DFT results

YPd2As2 (space group P-3m1, no. 164), on the lattice of YCu2As2; DFT (PBEsol); electronic DOS in a window of about ±0.2 eV centered on the Fermi energy 0.501 states/eV per atom; Drude ħω_p (rms average over x, y and z) 4.822 eV; Drude plasma frequency for light polarized in the basal plane 4.677 eV; free-carrier plasma energy in the c direction 5.101 eV; direction-averaged ρλ 12.71 10⁻¹⁶ Ω m²; product of resistivity and electron mean free path in the ab plane 13.67 10⁻¹⁶ Ω m²
HfCuZn2 (space group F-43m, no. 216); hybrid DFT (HSE06); electronic DOS in a window of about ±0.2 eV centered on the Fermi energy 0.274 states/eV per atom; average Fermi velocity 8.682 10⁵ m/s; Hill shear modulus 44.26 GPa; E_VRH 117.8 GPa; elastic stiffness c11 148.7 GPa; elastic stiffness c12 99.83 GPa
ordered Hf0.75Zr0.25C (space group Pmmm, no. 47); DFT (LDA); electronic DOS in a window of about ±0.2 eV centered on the Fermi energy 0.137 states/eV per atom
YPd2Ge2 (space group I4/mmm), +1% uniaxial strain along [100], other dimensions held; TPSS; electronic DOS in a window of about ±0.2 eV centered on the Fermi energy 0.509 states/eV per atom
Ru2AgCu3 (space group Amm2), at 1.5 GPa; DFT (r2SCAN); electronic DOS in a window of about ±0.2 eV centered on the Fermi energy 1.118 states/eV per atom
LaCoAs (space group I41md), on the lattice of LaRhAs; DFT (r2SCAN); electronic DOS in a window of about ±0.2 eV centered on the Fermi energy 0.125 states/eV per atom; spin polarization near E_F 9.88 %; maximum spin magnetic moment on a single atom 1.544 μ_B
ScCu4Al (space group F-43m, no. 216); hybrid DFT (HSE06); electronic DOS in a window of about ±0.2 eV centered on the Fermi energy 0.093 states/eV per atom
Pt4GaSn (space group P4/mmm, no. 123); MS-PBEl (remark: doubtful); electronic DOS in a window of about ±0.2 eV centered on the Fermi energy 0.343 states/eV per atom
CoSnSb (space group F-43m, no. 216); hybrid DFT (HSE06); electronic DOS in a window of about ±0.2 eV centered on the Fermi energy 0.334 states/eV per atom; average Fermi velocity 5.954 10⁵ m/s
ZrCoNiZn (space group F-43m, no. 216), -0.5% uniaxial strain along [111]; hybrid DFT (HSE06); electronic DOS in a window of about ±0.2 eV centered on the Fermi energy 0.656 states/eV per atom; average Fermi velocity 3.996 10⁵ m/s; energy relative to the unstrained structure 0.222 meV per atom; stress along the uniaxial loading direction (positive for tension) -1.070 GPa
Sr4Zn (space group I4/mmm, no. 139); DFT (PBEsol); electronic DOS in a window of about ±0.2 eV centered on the Fermi energy 0.954 states/eV per atom; Hill shear modulus 11.29 GPa; E_VRH 27.64 GPa; elastic stiffness c11 38.32 GPa; elastic stiffness c12 1.53 GPa; elastic stiffness c13 10.71 GPa
VIrCo (space group P6_3/mmc, no. 194), -1.5% biaxial strain in the (0001) plane; MS2; electronic DOS in a window of about ±0.2 eV centered on the Fermi energy 0.669 states/eV per atom